Computed values

At the r2SCAN on r2SCAN+rVV10 geometries level, a surface Y atom (bonded to 5 O, and to Cl of the adsorbate; 0.8 Å below the adsorbate-free surface's top heavy atom; one of 3 alike) beside reacted MoO2Cl2 (split into ClMoO2 (on O and Y) and Cl (on Y)) on bare bixbyite Y2O3(111) (coverage 0.52 per nm²) (remark: other products may be lower) shows a ground-state partial charge on Y from Bader analysis of 2.18 e, a Bader charge of Y with the core hole (hole charge included) of 2.50 e and a highest minus lowest initial-state Y 3d5/2 core-level shift (CLS) among like atoms of 0.30 eV.